| Formula | Space group | Theory | Mean Bader charge (Sc) [e] | Mean Bader charge (Pt) [e] | Mean Bader charge (Ga) [e] |
|---|---|---|---|---|---|
| Ga9Pt4Sc11 | Cmmm | DFT (r2SCAN) | 1.49 | -1.87 | -1.00 |